Computed values

crystal; system; method; remark; result
gas-phase ligand exchange between Ti(CH₃CH(CH₃)O)4 and Si₂H₆ yielding TiH(CH₃CH(CH₃)O)3 and CH₃CH(CH₃)OSiH₂SiH₃; -; ωB97X-D3(BJ); -; "molar activation entropy from infinitely separated reactants along the singlet reaction path at 1 bar and 298 K -199.1 J/(mol K); ZPE(TS) − ΣZPE(isolated reactants) for the singlet path 9.9 kJ/mol"
protolytic elimination of HCl from Rh(CH₃O)₂Cl + CH₃OH to form Rh(CH₃O)₃ in the gas phase; -; ωB97X-D3(BJ); -; "molar activation entropy from infinitely separated reactants along the singlet reaction path at 1 bar and 298 K -170.3 J/(mol K); ZPE(TS) − ΣZPE(isolated reactants) for the singlet path -7.6 kJ/mol"
the gas-phase protolysis B(CH3)3 + HI → BI(CH3)2 + CH4; -; ωB97X-D3(BJ); -; "molar activation entropy from infinitely separated reactants along the singlet reaction path at 1 bar and 298 K -157.4 J/(mol K); ZPE(TS) − ΣZPE(isolated reactants) for the singlet path 9.2 kJ/mol"
the gas-phase oxidative addition RhCl(PF3) + HBr → RhHBrCl(PF3); -; ωB97X-D3(BJ); -; "standard entropy of activation at 298 K (p° = 1 bar) on the triplet surface with respect to infinitely separated reactants -125.4 J/(mol K); zero-point correction to the triplet barrier height measured from the separated reactants -1.5 kJ/mol"
gas-phase protolysis Co(Me-amd)2 + N2H4 → Co(Me-amd)(NH2NH) + HMe-amd; HMe-amd: N,N'-dimethylacetamidine, Me-amd: N,N'-dimethylacetamidinate; ωB97X-D3(BJ); -; "S(TS) − ΣS(separated reactants) at 298 K and 1 bar, quartet path -162.6 J/(mol K); zero-point term in ΔH‡ for the quartet pathway, referenced to separated reactants -4.3 kJ/mol"
addition reaction RuOF₄ + H₂S → Ru(OH)(SH)F₄ in the gas phase; -; ωB97X-D3(BJ); spin-contaminated; "molar activation entropy from infinitely separated reactants along the singlet reaction path at 1 bar and 298 K -142.7 J/(mol K); ZPE(TS) − ΣZPE(isolated reactants) for the singlet path -1.4 kJ/mol"
the gas-phase ligand exchange BHBr2 + SiH4 → BH2Br + SiH3Br; -; ωB97X-D3(BJ); -; "molar activation entropy from infinitely separated reactants along the singlet reaction path at 1 bar and 298 K -144.3 J/(mol K); ZPE(TS) − ΣZPE(isolated reactants) for the singlet path 12.4 kJ/mol"
protolytic elimination of HCl from MoCl₂F₂ + HF to form MoClF₃ in the gas phase; -; ωB97X-D3(BJ); -; "standard entropy of activation at 298 K (p° = 1 bar) on the triplet surface with respect to infinitely separated reactants -144.6 J/(mol K); zero-point correction to the triplet barrier height measured from the separated reactants 5.4 kJ/mol"